Simulation summary

Within LDA (VWN), CaAl2HfO6 (P4/mmm) is found to have a directional harmonic mean hole mass ⟨1/mh*⟩⁻¹ of 0.796 m_0.
Within rev-vdW-DF2, ZrReS2Te2 (P-6m2) (at 1 GPa) is found to have an atomic volume of 22.1 Å^3/atom.
Within GFN1-xTB (tight binding), Al4PAs2Sb (I-42m) (remark: without LO-TO splitting) is found to have an ω_max(Γ) of 416 1/cm.
Within DFT-LDA, TaNbC2 (Pmm2) is found to have a heat of formation of -0.26 eV atom⁻¹.